Simulation summary

Crystal & Symmetry & Theory & Remark & Formation energy [eV/atom] & experimental value \\
\hline
Cd₂Y & Fd3̄m & mBEEF & - & -0.38 & - \\
Mo₅W₃ & P4/mmm & HSE & - & 0.00 & - \\
MgCd₂Zn₂Te₅ & R3m & DFT-LDA & doubtful: it includes the strain energy of another functional's geometry & -0.35 & - \\
L12 AlCu₃ & Pm3̄m & GGA-PBEsol & - & -0.19 & AlCu3 (phase not stated): formation enthalpy = -16.8 kcal/mol, or -0.182 eV/atom (298 K) \\
Ba₂ZrTaO₆ & Fm3̄m & mBEEF & - & -3.34 & - \\
Ti₂ZrS₅Se & P3m1 & r²SCAN+rVV10 & - & -1.62 & - \\
Al₅P₂As₂Sb & R3m & r²SCAN & - & -0.56 & - \\
CsIrS2 & P-3m1 & optB86b-vdW & - & -0.79 & - \\
Ge2Zn3O5 & Cm & r²SCAN & - & -1.33 & - \\
BaAs₂InS₄ & I222 & r²SCAN+SOC & doubtful: it includes the strain energy of another functional's geometry & -0.76 & - \\
HfPtPd₂ & P4/mmm & DFT-LDA & - & -0.99 & - \\
Ir₄Sn₃Pb₅ & P4̄3m & vdW-DF3-opt1 & - & 0.01 & - \\
BaMg2Au & Cmcm & GGA-PBEsol & - & -0.46 & - \\
YAgS2 & P-421m & r²SCAN & - & -1.59 & - \\
NbPtNi₄ & F4̄3m & r²SCAN-L & - & -0.35 & - \\
PtCu & P4/nmm & HSE & doubtful: it includes the strain energy of another functional's geometry & -0.15 & - \\
BaLaAgS3 & Cmcm & r²SCAN+SOC & doubtful: it includes the strain energy of another functional's geometry & -1.96 & - \\
Al₄Te₄BrClI₂ & P1 & HSE06+D3(BJ) & - & -0.85 & - \\
Mn3Rh & Pm-3m & rSCAN & doubtful: a missing or small moment may come from starting with too little spin, or none & 0.38 & - \\
Ti₅TaAu₂ & P4̄m2 & GGA-PBEsol & - & -0.38 & - \\
ScPtRhZn & I-4m2 & GGA-PBEsol & - & -0.87 & - \\
famatinite-type Cu₃SbSe₄ & - & GGA-PBEsol & - & -0.15 & formation enthalpy = -0.2314 eV/atom (298 K, EMF) \\
Hg₂SeTe & I4̄2d & GGA-PBEsol & - & -0.17 & - \\
Mn₉CoPt₂ & P3̄m1 & TM & not the ground state; doubtful: it includes the strain energy of another functional's geometry & 0.01 & - \\